Simulation summary

PBEsol predicts that Cd3Zn3S5Se [Cm] (+1% biaxial strain in the (001) plane) has a hole effective mass (harmonic mean over directions) of 0.328 mₑ, an elastic strain energy of 1.306 meV/atom and a mean biaxial stress (tension positive) of 1.039 GPa. HSE06@PBE gives LaY3O6 [R3] (-0.5% biaxial strain in the (0001) plane) a calculated bandgap energy of 5.98 eV. WC predicts that ordered Mo0.25W0.75S2 [Imm2] (remark: doubtful: it includes the strain energy of another functional's geometry) has a ΔHf of -1.07 eV atom⁻¹. MACE-MPA-0 (machine-learned potential) predicts that InGaZnO4 [R3m] has a mean atomic volume of 12.2 Å³ per atom. PBEsol predicts that HfSnSe4 [R-3m] (at 6 GPa) has a DOS near EF (about ±0.2 eV) of 0.464 states/eV per atom. HSE03 predicts that ordered Sn0.5Ge0.5Si2N4 [Pm] has a calculated min. direct gap of 4.142 eV. PBE predicts that ordered Hf0.5Zr0.5S2 [P2/m] has a hole effective mass (harmonic mean over directions) of 0.638 mₑ. GFN1-xTB (tight binding) gives a free-standing 2D crystal of ordered W0.5Mo0.5Se2 (-2% biaxial strain in its plane) a hole effective mass (harmonic mean over directions) of 1.005 mₑ, an elastic strain energy of 8.922 meV/atom and an average in-plane stress (tensile positive) of -2.335 N/m.